SnGe2N4 in Cc, no. 9, point defect Al_Ge (site 2 of 2), 1 in 8 / DFT-LDA / net spin moment of the cell: 0.999 μB / largest spin moment on one atom: 0.116 μB
InAlPAs in R3m, no. 160, point defect As_i[0], 28-atom cell / GGA-PBE / net spin moment of the cell: 0.958 μB / largest spin moment on one atom: 0.147 μB
zinc blende tin monocarbide in F-43m, no. 216, point defect Bi_Sn, 1 in 16 / mBJ / net spin moment of the cell: 0.926 μB / largest spin moment on one atom: 0.130 μB
niobyl phosphate (NbPO5) in P4/nmm, no. 129, point defect Si_P, 1 in 4 / GGA-PBE (remark: doubtful: the moment doesn't fit the electron count, so bands are partly filled on this k-mesh) / net spin moment of the cell: 0.822 μB / largest spin moment on one atom: 0.051 μB
BaSrTi2O6 in I4mm, As substituting for O (5-fold site), 16.7% As / GGA-PBE (remark: doubtful: the moment doesn't fit the electron count, so bands are partly filled on this k-mesh) / net spin moment of the cell: 0.895 μB / largest spin moment on one atom: 0.355 μB
Bi2OS2, point defect Sn_Bi (4-fold site) in a sheet, 1 in 8 / r²SCAN+D3(BJ) (remark: doubtful) / net spin moment of the cell: 0.125 μB / largest spin moment on one atom: 0.035 μB
copper zinc tin selenide (Cu2ZnSnSe4) in I-42m, no. 121, vanadium on the Sn site, 1 in 4 / r²SCAN / net spin moment of the cell: 1.069 μB / largest spin moment on one atom: 1.598 μB
Li2GaAlO4 in C2221, Ti substituting for Al, 25% Ti / HSE (remark: doubtful) / net spin moment of the cell: 0.988 μB
vacancy-ordered double perovskite Rb2SnBr6 in Fm-3m, Te substituting for Br, 16.7% Te / GGA-PBE / net spin moment of the cell: 1 μB / largest spin moment on one atom: 0.352 μB
coesite (silicon(IV) oxide) in C2/c, no. 15, point defect Al_Si (site 2 of 2), 1 in 8 / revPBE+D3(BJ) / net spin moment of the cell: 1 μB / largest spin moment on one atom: 0.243 μB
ScAl3C3 in P6_3/mmc, no. 194, point defect V_Al[0] (4-fold site), 42-atom cell / GGA-PBEsol (remark: doubtful: the moment doesn't fit the electron count, so bands are partly filled on this k-mesh) / net spin moment of the cell: 0.513 μB / largest spin moment on one atom: 0.065 μB
barium zirconium oxide (BaZrO3) in I4/mcm, no. 140, point defect As_O (site 1 of 2), 1 in 18 / LAK (remark: doubtful) / net spin moment of the cell: 1 μB / largest spin moment on one atom: 0.376 μB
niobium(IV) chloride (NbCl4) in C2/m, no. 12, point defect Te_Cl (site 1 of 3), 1 in 24 / PBE+D3(BJ) / net spin moment of the cell: 0.999 μB / largest spin moment on one atom: 0.350 μB
B1 magnesium selenide, point defect Mg_i[0], 32-atom cell / GGA-PBEsol (remark: doubtful: the moment doesn't fit the electron count, so bands are partly filled on this k-mesh) / net spin moment of the cell: 0.961 μB / largest spin moment on one atom: 0.023 μB
delafossite LuAgO2, point defect Mn_Ag, 1 in 7 / GGA-PBEsol / net spin moment of the cell: 4 μB / largest spin moment on one atom: 3.825 μB
B20 cobalt monosilicide, point defect In_Si, 1 in 16 / WC (remark: doubtful) / net spin moment of the cell: 0.266 μB / largest spin moment on one atom: 0.028 μB